First-principles data

formula	case	theory	remark	result
free-standing (110) slab of polar orthorhombic (Pca21) HfO2 with 16 cation layers	polar axis c, bare	r2SCAN+rVV10	not checked against measurements	fraction of the bulk polar displacement present at the slab centre, along the bulk polar direction 100 %; in-plane polar displacement of cations relative to anions at the film centre (magnitude) 0.288 angstrom; out-of-plane polar displacement of cations relative to anions at the film centre (magnitude) 0.000 angstrom
free-standing (101) slab of polar orthorhombic (Pca21) ZrO2 with 8 cation layers	polar axis c, with 2 H2O taken up on each face per 37 Å² cell	r2SCAN+rVV10	not checked against measurements; it may have no barrier to the lower form; only metastable	fraction of the bulk polar displacement present at the slab centre, along the bulk polar direction 55 %; in-plane polar displacement of cations relative to anions at the film centre (magnitude) 0.163 angstrom; polar shift of the cation sublattice against the anion sublattice at the slab center, toward the positive face 0.064 angstrom